Calculated properties

[rev-vdW-DF2] CH3CHI(ads) on CH3-precovered Ru(0001) with a CH3 areal density of 5.9 × 10^14 cm⁻², in-plane cell area 1.02 nm² (remark: an adsorbed state may be short-lived): d(C_ads–Ru_surf), shortest = 2.14 Å, d(I_ads–Ru_surf), shortest = 2.73 Å, d(C–H) in the adsorbate = 1.10 Å, d_C–C of the adsorbed species = 1.52 Å, d(C–I) in the adsorbate = 2.24 Å